| Crystal | Space group | Theory | Result |
|---|---|---|---|
| BaF$_{4}$Pd | #140 | r2SCAN shifted to the HSE06 gap | refractive index extrapolated to infinite wavelength 1.60; high-frequency relative permittivity 2.55; optical constant n at 589 nm 1.61; long-wavelength Δn 0.029; birefringence value (Δn) at λ = 589 nm 0.032; Abbe number (ν$_{d}$) 51 |
| NaO$_{12}$P$_{4}$Tb | #14 | r2SCAN shifted to the HSE06 gap | refractive index extrapolated to infinite wavelength 1.60; high-frequency relative permittivity 2.56; optical constant n at 589 nm 1.61; long-wavelength Δn 0.031; birefringence value (Δn) at λ = 589 nm 0.032; Abbe number (ν$_{d}$) 80 |
| PbS$_{5}$U$_{2}$ | #14 | r2SCAN shifted to the HSE06 gap | refractive index extrapolated to infinite wavelength 2.96; high-frequency relative permittivity 8.73; optical constant n at 589 nm 2.98; long-wavelength Δn 0.143; birefringence value (Δn) at λ = 589 nm 0.558; E$_{onset}$ (direct absorption, α = 1/μm) 1.89 eV |
| InLaSe$_{3}$Zn | #63 | r2SCAN+rVV10 shifted to the HSE06 gap | refractive index extrapolated to infinite wavelength 2.74; high-frequency relative permittivity 7.49; optical constant n at 589 nm 3.09; long-wavelength Δn 0.132; birefringence value (Δn) at λ = 589 nm 0.255; E$_{onset}$ (direct absorption, α = 1/μm) 2.17 eV |
| NdRbSe$_{4}$ | #125 | r2SCAN+rVV10 shifted to the HSE06 gap | refractive index extrapolated to infinite wavelength 2.55; high-frequency relative permittivity 6.51; optical constant n at 589 nm 2.84; long-wavelength Δn 0.484; birefringence value (Δn) at λ = 589 nm 0.677; E$_{onset}$ (direct absorption, α = 1/μm) 2.30 eV |
| AgK$_{2}$PaSe$_{4}$ | #10 | r2SCAN+rVV10 shifted to the HSE06 gap | refractive index extrapolated to infinite wavelength 2.51; high-frequency relative permittivity 6.28; optical constant n at 589 nm 2.91; long-wavelength Δn 0.402; birefringence value (Δn) at λ = 589 nm 1.034; E$_{onset}$ (direct absorption, α = 1/μm) 1.72 eV |
| F$_{4}$KRbZn | #107 | r2SCAN shifted to the HSE06 gap | refractive index extrapolated to infinite wavelength 1.45; high-frequency relative permittivity 2.11; optical constant n at 589 nm 1.46; long-wavelength Δn 0.001; birefringence value (Δn) at λ = 589 nm 0.001; Abbe number (ν$_{d}$) 97 |
| Li4CrNbO6 | C2 | r2SCAN+U shifted to the HSE06 gap | refractive index extrapolated to infinite wavelength 2.01; high-frequency relative permittivity 4.04; optical constant n at 589 nm 2.05; long-wavelength Δn 0.103; birefringence value (Δn) at λ = 589 nm 0.115; Abbe number (ν$_{d}$) 31 |